At the SevenNet-0 (machine-learned potential) level, a neutral Pt vacancy in FePt (space group Pmma) (32-atom cell, Fe-rich) shows a formation energy E_f of 1.16 eV. At the r2SCAN level, a neutral zirconium vacancy (VZr) (next to 12 Zr) in YZr11 (space group P6/mmm) (Zr-rich limit, 36-atom supercell) shows a formation energy E_f of 1.17 eV. At the r2SCAN+D3(BJ)-ATM level, a sheet of In3SeF7 (remark: doubtful) shows an E_vac − E_CBM of 4.26 eV. At the mBEEF level, the neutral strontium self-interstitial (Sr(i)) in SrRh6SbAs3 (space group P-6m2) (33-atom cell, μi = μi(pure element)) (remark: doubtful: it includes the strain energy of another functional's geometry) shows a formation energy E_f of 6.26 eV.